r2SCAN+SOC gives rhombohedral Zr3O (R-3c, #167) a density of states within about 0.2 eV of the Fermi level of 0.376 states/eV per atom.